First-principles data

rhombohedral Mn3WO6 (#146), neutral Mn vacancy (VMn) (site 2 of 3), 40-atom cell, chemical potentials of the pure elements by HSE06 (remark: doubtful) -> formation energy E_f 3.38 eV
trigonal TlCdSbBr6 (#149), (11-20) facet, 7.1 Å thick film by HISS -> computed electronic band gap 4.43 eV
monoclinic Rb4Hg2O (#12) by HSE06 (remark: doubtful: it includes the strain energy of another functional's geometry) -> formation energy -0.46 eV/atom
orthorhombic LaAuGaAl2 (#44), (100) facet, 4.3 Å thick film by HSE06 -> work function Φ 4.18 eV
Ag6ZnSn2 (Immm) by r2SCAN -> cell parameter a 3.088 Å, b 8.033 Å, length of lattice vector c 14.05 Å, mass density 9.055 g cm⁻³, mean nearest-neighbour distance 2.756 Å, smallest interatomic separation 2.729 Å
cubic Ta2WMn (#225), (110) facet, 4.4 Å thick film by PBEsol+DMFT -> computed electronic band gap 0.00 eV
hexagonal Ca2PtGe3 (#191) by HSEsol -> D(E) averaged from about 0.4 eV below to about 0.4 eV above EF 0.202 states/eV per atom
SrRhNiGa2 (I-4m2) by PBEsol -> D(E) averaged from about 0.4 eV below to about 0.4 eV above EF 0.451 states/eV per atom
Pd3Se (Cmcm), (100) surface, 11.5 Å film by TM -> work function Φ 4.25 eV
monoclinic NaAgZn2In2S6 (#6) by r2SCAN0 -> computed electronic band gap 2.67 eV
FePtNi2 (I4/mmm), (100) surface, 5.5 Å film by BEEF-vdW (remark: doubtful: it includes the strain energy of another functional's geometry) -> surface energy 2.10 J/m^2
tetragonal MgFe4Sn6 (#121), (001) facet, 9.5 Å thick film by r2SCAN -> magnetic moment per atom 0.95 μB/atom
orthorhombic Sc4SbS2 (#63) by HSE06 -> D(E) averaged from about 0.4 eV below to about 0.4 eV above EF 0.397 states/eV per atom
tetragonal Zr4AuGe (#124), Bi-on-Ge substitution (BiGe), site fraction 1/4 by PBEsol -> substitution energy E_sub 1.50 eV
orthorhombic Mg2Zn5O7 (#44), Cu-on-Zn substitution (CuZn) (site 1 of 3), site fraction 1/10 by PBEsol -> total spin moment ms of the cell 1 μB, largest atomic spin magnetic moment 0.555 μB
hexagonal Hf5Si3 (#193), Bi-on-Si substitution (BiSi), site fraction 1/12 by PBEsol -> substitution energy E_sub 2.17 eV
Mg6NiO8 (Fm-3m), neutral Ni-on-Mg antisite, 30-atom cell by PBEsol -> total spin moment ms of the cell 2 μB, largest atomic spin magnetic moment 1.551 μB
BaLuAgS3 (Cmcm) by PBEsol -> effective mass of electrons 0.64 mₑ
orthorhombic Mn2HfWO8 (#65), (010) facet, 10.5 Å thick film by LDA+U (remark: not the ground state) -> magnetic moment per atom 0.67 μB/atom
rhombohedral LiOsF6 (#148), (10-10) facet, 4.6 Å thick film by r2SCAN -> conduction band minimum below the vacuum level 6.76 eV
monoclinic Pb6Sn6S8Te3Se (#8) by PET-OMAD-S (machine-learned potential) -> formation energy -0.45 eV/atom
tetragonal VW2MoSi8 (#123), neutral Si-on-Mo antisite defect (Si_Mo), 48-atom cell, chemical potentials of the pure elements by PBEsol -> formation energy E_f 5.06 eV
TaSe2 (P-6m2), Pt substituting for Ta (site 1 of 3), 1 in 16 by HSE06+D3(BJ) (remark: doubtful: the cells may differ in a second way, such as a distortion that only some of them made, so their differences needn't come from the stated change) -> substitution energy E_sub 1.59 eV
rhombohedral TiTa2NbC4 (#160), neutral Ti-on-Ta antisite defect (TiTa) (site 2 of 2), 32-atom cell, chemical potentials of the pure elements by MACE-MPA-0 (machine-learned potential) -> formation energy E_f -0.78 eV